First-principles data

MACE-MPA-0 (machine-learned potential) run on ScAgZnAl in F-43m finished: lowest Γ-point phonon frequency excluding acoustic modes (imaginary reported as negative) = 114.1 cm⁻¹
DFT (r2SCAN) run on YZrP2 in R-3m finished: lowest Γ-point phonon frequency excluding acoustic modes (imaginary reported as negative) = 142.2 cm⁻¹
DFT (PBEsol) run on HfZrMo2 in Fm-3m finished: lowest Γ-point phonon frequency excluding acoustic modes (imaginary reported as negative) = 112.6 cm⁻¹
HSE03 run on VMo in Fd-3m finished: lowest Γ-point phonon frequency excluding acoustic modes (imaginary reported as negative) = 241.8 cm⁻¹
PBE0 run on YCrF6 in R-3 finished: lowest Γ-point phonon frequency excluding acoustic modes (imaginary reported as negative) = 16.62 cm⁻¹
MACE-MPA-0+D3(BJ) (machine-learned potential) run on SnPt3S6Se2 in P3m1 finished: lowest Γ-point phonon frequency excluding acoustic modes (imaginary reported as negative) = 20.04 cm⁻¹
DFT (PBEsol) run on Na2CdSnSe4 in I-4 finished: lowest Γ-point phonon frequency excluding acoustic modes (imaginary reported as negative) = 39.53 cm⁻¹, one-third of the trace of the high-frequency dielectric tensor = 5.526, static refractive index n(0) averaged over directions = 2.351
DFT (r2SCAN) run on Sc2YAl2N5 in R-3m finished: lowest Γ-point phonon frequency excluding acoustic modes (imaginary reported as negative) = 98.76 cm⁻¹, lattice contribution to the thermal conductivity normal to the c axis at room temperature = 9.011 W/m·K